First-principles data

With PET-OMAD-S (machine-learned potential), we obtain for a two-dimensional crystal of ordered BiSbSe₀.₅TeS₁.₅ (remark: doubtful: the cell and its end members may not have kept one structure) an energy of mixing from Bi2Sb2SeTe5 and Bi2Sb2SeS5 as such sheets of -3.784 meV/atom.